At the r2SCAN level, a substitutional S impurity at the As site (S_As) (site 6 of 8) in InAl3B4As8 (Cm, monoclinic) (1 out of 24) shows a ΔE_sub of 0.81 eV.
At the HSE06 level, a neutral Nb antisite on the Ti site (Nb_Ti) (site 2 of 4) in Ti3NbC2N2 (Pm, monoclinic) (supercell of 32 atoms) shows a DOS near EF (about ±0.4 eV) of 0.285 states/eV per atom.